Computed values

DFT (r2SCAN) run on O_i in a-In-Ga-Zn-O (In:Ga:Zn = 2:3:1), at a site where it rests at charge 0 as a peroxide ion, with O bonded to In at 2.13 Å, In at 2.19 Å, and O bonded to Ga at 2.00 Å, Zn at 2.01 Å (remark: a learned potential made the glass; not checked against measurements, and a related check on crystals missed; the RPA puts such levels lower in energy; one site in one model) finished: trap depth Ec − Et (0/2−) = 0.72 eV
r²SCAN with semicore states run on InGaZnO4 with an amorphous structure, O atom (bonded to 1 In and 2 Ga at 1.88 to 2.20 Å), defect-free, quenched sample 3 (remark: such values missed their lab check; a learned potential made the glass) finished: ¹⁷O quadrupole coupling constant (C_Q) = 4.11 MHz
r²SCAN+rVV10//rev-vdW-DF2 run on Ru(0001) with adsorbed cyclo-CH2CH2CH2CH2CH2CH2CH2CH2 (remark: the same calculation in rev-vdW-DF2 missed its lab check on binding energies) finished: adsorption free energy in the harmonic approximation at 200 °C and 10 Pa = 0.09 eV, adsorption free energy in the harmonic approximation at 300 °C and 10 Pa = 0.34 eV, adsorption free energy in the harmonic approximation at 400 °C and 10 Pa = 0.60 eV
PBE0-D3(BJ)//ωB97X-D3(BJ) run on gaseous Ti(SH), name: (sulfanyl)titanium (remark: not checked against measurements) finished: IE_ad = 6.72 eV, vertical electron affinity = 0.87 eV, AEA = 0.90 eV, first VDE of the corresponding monoanion = 0.95 eV
r²SCAN+rVV10 run on bare β-Ga2O3(010) surface, reaction MoO2Cl2 → MoO2Cl* + Cl* (dissociative adsorption), 1.37 nm² cell finished: zero-point energy correction to the adsorption energy before reaction = 0.05 eV, ΔE_ZPE of the product state, referenced to the separated reactants = 0.04 eV
rev-vdW-DF2 run on α-quartz SiO2(0001) with 9.7 F per nm², band of the Si-F stretch of F bonded to Si (the lower in wavenumber of 2 such; one mode per cell), 1.4 nm² cell (remark: not checked against measurements) finished: infrared band strength per cell for out-of-plane polarisation = 120 km/mol
hybrid DFT (HSE06) run on wurtzite GaN (P63mc), interstitial Co, net spin 3 μB at charge +2 and 2 μB at charge +1 (remark: such barriers missed their lab check, and real ones can be far lower) finished: classical thermal barrier for electron capture from the 1D configuration-coordinate model, starting charge state +2 = 1.01 eV, Eb (Marcus), electron capture, q = +2 = 0.91 eV, classical hole capture barrier at charge +1 from the configuration coordinate diagram = 0.11 eV, Marcus-theory energy barrier to hole capture, initial charge +1 = 0.11 eV
optB88-vdW//rev-vdW-DF2 run on surface-bound OH on the mixed Al/Ni-terminated (110) plane of NiAl, 0.94 nm² cell (remark: not checked against measurements; lies above a mixture of thinner and denser layers in rev-vdW-DF2) finished: E_f per adsorbate at 4.3 nm⁻² (average, referenced to H2O(g) and H2(g)) = -0.94 eV, E_f per adsorbate at 6.4 nm⁻² (average, referenced to H2O(g) and H2(g)) = -0.94 eV, E_f per adsorbate at 8.5 nm⁻² (average, referenced to H2O(g) and H2(g)) = -0.97 eV
rev-vdW-DF2 run on net ALD reaction TiCl4(g) + 8 SiHCl3(g) → TiSi2(s) + 8 HCl(g) + 2 SiCl2(g) + 4 SiCl4(g) (remark: this method missed its lab check, putting depositions too far uphill) finished: reaction energy (electronic) = 9.05 eV, reaction free energy at 200 °C with each gas at 1 bar = 5.89 eV, reaction free energy at 300 °C with each gas at 1 bar = 5.28 eV, reaction free energy at 400 °C with each gas at 1 bar = 4.68 eV
harmonic transition-state theory on rev-vdW-DF2 run on *AlCl3 → *AlCl2 + *Cl on Al3Ti(110) (Al-terminated) (remark: this method missed its lab check on barriers) finished: log10 of the forward rate constant in s⁻¹ at 200 °C = 10.2, log10 of the forward rate constant in s⁻¹ at 300 °C = 10.7, log10 of the forward rate constant in s⁻¹ at 400 °C = 11.0, log10 of the reverse rate constant in s⁻¹ at 300 °C, per site at unit coverages = 11.9, log10 of the reactive sticking coefficient at 300 °C = 0.0
RPBE//rev-vdW-DF2 run on an adlayer of C2H4 on Rh(211), 1.07 nm² cell finished: mean adsorption energy (per adsorbate, negative for favorable adsorption) at a surface density of 6.6 nm⁻² = -0.10 eV
DFT (r2SCAN) run on a-In–Ga–Zn–O with cation ratio In:Ga:Zn = 3:1:2, In atom (bonded to 4 O at 2.04 to 2.19 Å), defect-free, quenched sample 5 (remark: such values missed their lab check, which had only other elements; a learned potential made the glass) finished: indium-115 quadrupolar coupling C_Q = 292 MHz, quadrupolar asymmetry parameter ηQ = 0.47
RPBE//rev-vdW-DF2 run on reaction 3 AlH3(N(CH3)3)(g) + MoF6(g) → Mo(s) + 3 AlHF2(g) + 3 N(CH3)3(g) + 3 H2(g) (remark: this method missed its lab check, putting depositions too far uphill) finished: reaction energy (electronic) = -5.73 eV, reaction free energy at 200 °C with each gas at 1 bar = -9.40 eV, reaction free energy at 300 °C with each gas at 1 bar = -10.10 eV, reaction free energy at 400 °C with each gas at 1 bar = -10.80 eV
PBEsol on HSE06 geometries run on monoclinic hafnia (P2_1/c), La–vacancy defect pair (LaHf–VO), charge +2, spin 1/2, on the O site with 3 Hf at a mean 2.08 Å, about C1 symmetry finished: total spin-up minus spin-down population of the Hf atoms = -0.04 electrons, total spin-up minus spin-down population of the La atoms = 0.00 electrons, total spin-up minus spin-down population of the O atoms = 1.04 electrons
hybrid DFT (HSE06) run on W-site vacancy in a freestanding two-dimensional WSi2N4 monolayer (remark: such values missed their lab check) finished: trap level Et − Ev (0/−) = 1.21 eV, trap depth Ec − Et (0/−) = 1.43 eV, (0/-1) transition level referenced to vacuum = -4.27 eV, trap level Et − Ev (−/2−) = 2.13 eV, trap depth Ec − Et (−/2−) = 0.50 eV, (-1/-2) transition level referenced to vacuum = -3.35 eV
PBE0-D3(BJ)//ωB97X-D3(BJ) run on the gas-phase dissociation GeH2(PMe3) → GeH2 + PMe3 (remark: not checked against measurements) finished: bond dissociation energy at 0 K = 1.63 eV